Task: estimate the r²SCAN+SOC result for RbGeH₂ (space group C2).
Answer: hole mass (harmonic mean over directions) 1.904 m_e

Task: estimate the GGA-PBEsol result for ordered Sr₀.₅Ba₀.₅Br (space group R3̄m) (constrained to the SrCaBr₂ lattice) (remark: without LO-TO splitting).
Answer: highest zone-center phonon frequency 174 cm-1

Task: estimate the HSE06 hybrid DFT result for Ru₅Ti₂W (space group Fmm2) (constrained to the WMo₂Ru₅ lattice).
Answer: calculated band gap 0.00 eV

Task: estimate the HISS result for HgNa₂SiS₄ (space group I4̄2m) (-3% axial strain in the [110] direction) (remark: without LO-TO splitting).
Answer: highest zone-center phonon frequency 566 cm-1

Task: estimate the rigid-ion Morse (force field) result for ZrMg₂O₄ (space group Imma) (remark: without LO-TO splitting).
Answer: highest zone-center phonon frequency 808 cm-1

Q: What does SCAN+rVV10 give for CaRuNiO6 (space group P312)?
A: The volume is 11.8 Å³/atom.

Task: estimate the GGA-PBEsol result for LiAgRh₄ (space group Pmmm).
Answer: volume 13.7 Å³/atom

Q: What does optB86b-vdW give for AgRuMo₆ (space group Pm3̄) (remark: doubtful: it includes the strain energy of another functional's geometry)?
A: The formation energy is 0.23 eV/atom.

Q: What does rVV10 give for Ge3S4Te2 (space group P3m1) (remark: without LO-TO splitting)?
A: The highest zone-center phonon frequency is 353 cm-1.

Q: What does HSE06 hybrid DFT give for B₂NP (space group Pmn2₁) (-1.5% axial strain in the [010] direction)?
A: The calculated band gap is 1.46 eV.

Q: What does N12 give for HfMgO₃ (space group R3c) (constrained to the MgTiO₃ lattice)?
A: The calculated band gap is 5.63 eV.

Task: estimate the r²SCAN+rVV10 result for Ni₈La₂SiGe (space group Immm).
Answer: formation energy -0.47 eV/atom